Calculated properties

asymmetric Σ3 (11-1)//(-1-15) tilt boundary about [1-10] in BCC Mo / RPBE (remark: not checked against measurements) / work of separation 4.80 J/m^2
amorphous multicomponent oxide with In, Ga and Zn cations in a mole ratio of 2:1:3, O atom (bonded to 1 In, 1 Ga and 1 Zn; to 1 Ga and 2 Zn without the defect; 2.57 Å from the defect) at an O vacancy (charge +2; the missing O was bonded to 2 In, 1 Ga and 1 Zn; nearest metals In at 2.2 Å, Ga at 2.3 Å, In at 2.3 Å, Zn at 2.9 Å and Zn at 3.4 Å) / LAK on r2SCAN geometries (remark: such values missed their lab check; a learned potential made the glass; includes a lasting rearrangement of the glass) / C_Q(¹⁷O) 4.86 MHz
hydroxylated monoclinic HfO2(-111), with 2.3 terminal OH and 2.3 bridging OH per nm², band of the W-O stretch of O bonded to W (mixed with the bend of OH bonded to two Hf; one mode per cell) at the reacting site after the step O-H* + WF6 → O-WF5* + HF, 1.3 nm² cell / DFT-PBEsol (remark: not checked against measurements; the product may have lower forms; rough, from few k-points) / absolute IR intensity A per cell (E ∥ surface, both directions summed) 200 km/mol
LaRhZn [Pnma, No. 62], r2SCAN-relaxed structure, b < a < c / DFT-HSE06 / specific Sharvin conductance, (111) plane 0.371 ×10¹⁵ S/m²
aqueous cleavage of the Si-Cl bond of Si(OSiH3)2(OH)-Cl (a cluster model of SiO2 with leftover Cl) by water, extra explicit H2O: 3, medium: pure water, mechanism: associative / B3LYP-D4/C-PCM (remark: this method missed its lab check) / increase in Gibbs energy at 25 °C across the pair of points setting the barrier in ωB97M-V 47.4 kJ/mol
reaction dmap* + NH3* → Hdmap* + NH2* on Cu(111), Hdmap: 1-dimethylamino-2-propanol, dmap: 1-dimethylamino-2-propoxide / rev-vdW-DF2 (remark: this method missed its lab check) / ΔE‡ from the separately adsorbed reactants 0.91 eV
P63mc 4H-SiC with 1.56% substitution of C by Ga (7.6×10²⁰ cm⁻³), periodic supercell, dopant charge state q = 0, h site next to 4 Si, undoped r2SCAN cell parameters, site point group 3m, SOC not included / TASK on r2SCAN geometries (remark: not checked against measurements; another form is close in energy, and other methods may prefer it) / doping-induced shift of the lowest level of the split conduction band edge (minority spin) -0.098 eV / spectral weight (SW) of the lowest-energy minority-spin level arising from CBM splitting 30 % / doping-induced conduction-band-edge shift ΔEc for the second-lowest split component (minority spin) 0.049 eV / CBM spectral weight in the second lowest of its split levels (minority spin) 66 %
SiO2(101) (α-cristobalite) with a trimethylsilyl (TMS) coverage of 2.4 nm⁻², bound through O, and an OH coverage of 2.4 nm⁻², etch step (*O)Si(CH3)3 + HCl(g) + H2O(g) → (*O)SiCl(CH3)2 + CH4(g) + H2O(g) (HCl replacing CH3, with H2O as the proton's relay), 1.63 nm² slab cell / transition-state theory on RPBE//r2SCAN+rVV10 (remark: r2SCAN+rVV10 missed its lab check on barriers; a higher saddle may lie on the way) / log10 of the kinetic constant in s⁻¹ for the adsorbed molecule passing over the barrier at 25 °C -29.3 / log10 of the kinetic constant in s⁻¹ for the adsorbed molecule passing over the barrier at 250 °C -11.3 / log10 of the kinetic constant in s⁻¹ for the adsorbed molecule passing over the barrier at 600 °C -1.7
the reaction CH3C(CH3)NH2* → CH3C(CH3)NH* + H* on Rh(111) / harmonic transition-state theory on RPBE//rev-vdW-DF2 / log10(k1/s⁻¹), forward step, T = 200 °C 0.2 / log10(k1/s⁻¹), forward step, T = 300 °C 2.4 / log10(k1/s⁻¹), forward step, T = 400 °C 4.0 / log10 of the backward rate constant in site⁻¹ s⁻¹ at 300 °C and unit coverages 1.9
a-Al2O3 (7.2 OH/nm²), reaction BuCCH → C6H9* + H* (by C-H scission; BuCCH = 1-hexyne), supercell area 1.11 nm², p_gas = 10 Pa / transition-state theory on HSE06-D3(BJ)//r2SCAN+rVV10 (remark: r2SCAN+rVV10 missed its lab check on sticking probabilities; a lower path may exist; includes a surface proton's move; one patch of a glass that a learned potential made; the slab has a lower form; with estimated vibrations) / log10 of the first-order rate constant for reaction of the adsorbed species, in s⁻¹, at 250 °C -1.5
Pd2Si [P-62m, No. 189], freestanding 0.9-nm-thick (0001)-oriented thin film, 5 atomic layers, both surfaces Pd/Si-terminated and cleaved 1.75 Å above the next Pd/Si layer / RPBE on rescaled r2SCAN geometries (remark: this method missed its lab check on elements' work functions) / Φ 4.23 eV
beta-Si3N4, interstitial tantalum atom (Ta_i), charge +3, spin 1, about S6 symmetry, nucleus: Si with 4 N at 1.69 to 1.78 Å, 2.86 Å from the atom with the most spin, mean of 6 alike / DFT-HSE06 (remark: the isotropic part lacks core polarization) / ²⁹Si A-tensor principal component of least magnitude -3.35 MHz / middle principal silicon-29 HFC value by magnitude -3.65 MHz / ²⁹Si principal hyperfine coupling constant of largest magnitude -4.83 MHz
Cl at the Mo(110)/TiN(111) coincidence interface with Ti-terminated TiN, solute replacing the most compressed Mo atom, one per 0.98 nm², 14:13 surface-cell coincidence, 0.8° rotation, strain on TiN 0.2% and -2.7% / DFT-r2SCAN (remark: not checked against measurements; an idealized interface, with no sites tried inside the TiN) / segregation energy from substitutional solution in bulk molybdenum (negative when the solute is bound) -0.16 eV
H-terminated Ge(110) except at the reaction site, reaction SiH3Cl(g) → SiH2Cl* + H* (dissociative adsorption) at two bonded surface atoms (bare Ge and bare Ge), in-plane supercell area 1.36 nm² / RPBE//r2SCAN+rVV10 (remark: r2SCAN+rVV10 missed its lab check on barriers) / transition-state energy relative to the adsorbed state 0.75 eV / ETS relative to separated reactants 0.95 eV / reverse activation barrier Ea(rev) 1.69 eV / overall activation energy, largest rise from any state to a later one 0.95 eV
clean Si(001)-2x1, Ge top layer, reaction Si (adatom) + Ge (top layer) → Si (top layer) + Ge (adatom) (an adatom's exchange into the top layer), in-plane supercell area 2.36 nm² / HSE06-D3(BJ)//r2SCAN+rVV10 (remark: not checked against measurements) / forward activation energy 0.81 eV / reverse activation barrier Ea(rev) 0.84 eV
3C-SiC [F-43m], La migration by the interstitial mechanism, path: the lowest for long-range travel, charge +3 / DFT-PBEsol (remark: not checked against measurements) / barrier height for migration 2.80 eV / migration volume ΔVm = ∂Em/∂P 0.8 Å³ / lowest slope of migration energy vs. tensile biaxial strain in the (001) plane among hop orientations -99 meV/% / strain derivative of the migration barrier for biaxial strain in the (001) plane (tensile positive), maximum over orientations 155 meV/% / minimum strain derivative of the migration barrier over orientations, uniaxial stress along [110] (tensile strain positive) -52 meV/% / max. dE_m/dε over orientations (uniaxial stress ∥ [110], tensile ε > 0) 188 meV/%
OH/H-terminated Si(100)-(2×1) (one of each per dimer, all OH on the same side of the dimer row), reaction O-H* + ZrCl4 → O-ZrCl3* + HCl (first ligand exchange), A_cell = 1.18 nm² / HSE06-D3(BJ)//r2SCAN+rVV10 (remark: its k-points omit Γ, so the gap may be too wide) / lowest unoccupied eigenvalue of the final-state slab (E_vac = 0, any gas-phase product removed) -4.28 eV
regular network Hf-O bond near the interface of a-InGa3Zn2O8 with an a-HfO2 overlayer, 3.0 Å into the amorphous HfO2 from interface 1, total charge 0, reaction: Hf-O + H2 → Hf-H + H-O / HISS (remark: one path at one site in one model; the reactants have a lower arrangement; not checked against measurements) / initial-state energy, EIS, with the lone neutral site and H2 in the gas phase as the energy zero 1.27 eV
Al–CH3CH(CH2)CH3 bond cleavage in Al(CH3CH(CH2)CH3)(Cp)* to give Al(Cp)* and CH3CH(CH2)CH3* on the Al/Sc-terminated (111) surface of Al3Sc / harmonic transition-state theory on r2SCAN+rVV10//rev-vdW-DF2 (remark: the same calculation in rev-vdW-DF2 missed its lab check on barriers) / log10(k1/s⁻¹), forward step, T = 200 °C 5.7 / log10(k1/s⁻¹), forward step, T = 300 °C 6.9 / log10(k1/s⁻¹), forward step, T = 400 °C 7.8 / log10 of the backward rate constant in site⁻¹ s⁻¹ at 300 °C and unit coverages 4.9
gas-phase reaction Ti(C5Me5)H(OMe)2 → Ti(C5Me5)(OMe) + MeOH / ωB97M(2)//PBE0-D3(BJ) (remark: not checked against measurements; the saddle lies below the separated products; the program warned about an electronic state; the products need a change of spin) / one-step enthalpy of the transition state relative to the reactants at 298 K 231.1 kJ/mol
wurtzite GaN [P63mc], Mg on Ga's site, in its lowest form at each charge / DD-r2SCAN (remark: not checked against measurements) / algebraically smallest eigenvalue of Pij, the elastic dipole tensor, in the -1 charge state with EF at the valence-band edge (positive if the crystal expands) 3.5 eV / P2 (principal elastic dipole components ordered P1 ≤ P2 ≤ P3, positive = expansive), q = -1, EF = E_VBM 3.5 eV / elastic dipole tensor, max. principal value (q = -1, EF at VBM, > 0 for expansion) 5.1 eV
bare Ru(0001), inhibitor layer of acetylacetone (enol) (bound by Hacac → C5H7O2* + ½ H2), 1.57 nm² cell / RPBE//r2SCAN+rVV10 (remark: r2SCAN+rVV10 missed its lab check on layers' densities and losses) / saturation uptake per unit area, until sites run out or further molecules gain over 1.9 eV less than the first 3.2 molecules per nm²
gas-phase dissociation AlMe2(NEt2) → AlMe(NEt2) + CH3 / PBE0-D3(BJ)//ωB97X-D3(BJ) (remark: not checked against measurements) / bond dissociation energy D_0 3.42 eV
P42/nmc tetragonal Hf0.5Zr0.5O2 containing 6.25% germanium on the metal sites, on a (111) polar-phase template at +3% epitaxial strain, in its own energetically favored orientation, one Hf15Zr15Ge2O64 quasirandom configuration / r2SCAN+rVV10 (remark: the tetragonal cell is distorted, and is tetragonal only on average) / cell volume normalized per cation site 34.16 Å³ / mean in-plane stress (tensile positive) 4.7 GPa